We ran PBE on Ni2CuSn (R3m) (+2% biaxial strain in the (0001) plane, other dimensions held) and found that its density of states within about 0.2 eV of the Fermi level is 0.538 states/eV per atom.
We ran r2SCAN on TaGe (R-3m, no. 166) and found that its density of states within about 0.2 eV of the Fermi level is 0.698 states/eV per atom and its mean Fermi velocity is 5.185 10⁵ m/s.
We ran PBE on BiRuLa$_2$O$_6$ (R3, no. 146) (under 7.5 GPa) and found that its density of states within about 0.2 eV of the Fermi level is 0.354 states/eV per atom, its spin polarisation near the Fermi level is -97.52 % and its largest spin moment on one atom is 0.764 μB.
When HgSiSb$_2$ (R3m, no. 160) is calculated with PBE, the density of states within about 0.2 eV of the Fermi level is 0.348 states/eV per atom.
When a free-standing 2D crystal of HfVSe$_2$Te$_2$ (uniaxially strained by -2% along a shortest lattice vector) is calculated with PBE, the density of states within about 0.2 eV of the Fermi level is 0.482 states/eV per atom, the spin polarisation near the Fermi level is 63.16 %, the largest spin moment on one atom is 1.406 μB, the energy relative to the unstrained cell is 2.433 meV/atom and the uniaxial stress, positive in tension is -1.008 N/m.
We ran PBE on NbNi3 (I4/mmm) (at 6 GPa) and found that its density of states within about 0.2 eV of the Fermi level is 0.407 states/eV per atom and its mean Fermi velocity is 4.134 10⁵ m/s.
When orthorhombic iron tetraboride is calculated with r2SCAN, the density of states within about 0.2 eV of the Fermi level is 0.307 states/eV per atom.
When C15 HfW2 (Fd-3m) is calculated with SCAN, the density of states within about 0.2 eV of the Fermi level is 0.429 states/eV per atom.
We ran PBEsol on WCrO$_6$ (P4/mmm, no. 123) (under 6 GPa) and found that its density of states within about 0.2 eV of the Fermi level is 0.412 states/eV per atom.
We ran PBE on a free-standing 2D crystal of PdNb$_2$S$_6$ (biaxially strained in plane by +1.2%) and found that its density of states within about 0.2 eV of the Fermi level is 0.158 states/eV per atom, its energy relative to the unstrained cell is 2.651 meV/atom and its mean in-plane stress, positive in tension is 1.204 N/m.
When Ca2TiRuO6 (Pmm2) is calculated with revTPSS, the density of states within about 0.2 eV of the Fermi level is 0.320 states/eV per atom.
When rutile NbO2 (P42/mnm) (at 4 GPa) is calculated with revPBE, the density of states within about 0.2 eV of the Fermi level is 0.514 states/eV per atom.
We ran PBEsol on SiSn (Cm, no. 8) (+2% (010) biaxial strain) and found that its density of states within about 0.2 eV of the Fermi level is 0.086 states/eV per atom, its energy relative to the unstrained cell is 7.667 meV/atom and its mean in-plane stress, positive in tension is 2.318 GPa.
We ran WC on InNaO (P4/mmm, no. 123) (+1.2% (001) biaxial strain) and found that its density of states within about 0.2 eV of the Fermi level is 0.224 states/eV per atom and its mean Fermi velocity is 5.418 10⁵ m/s.
We ran PBEsol on tungsten monocarbide (WC) (Cmcm, no. 63) (under uniaxial strain of -1.2% in the [100] direction) and found that its density of states within about 0.2 eV of the Fermi level is 0.429 states/eV per atom, its mean Fermi velocity is 7.115 10⁵ m/s, its energy relative to the unstrained cell is 2.869 meV/atom and its uniaxial stress, positive in tension is -6.434 GPa.
When HfZr (P-3m1) (on the lattice of ZrTi) is calculated with r2SCAN, the density of states within about 0.2 eV of the Fermi level is 0.740 states/eV per atom and the mean Fermi velocity is 3.806 10⁵ m/s.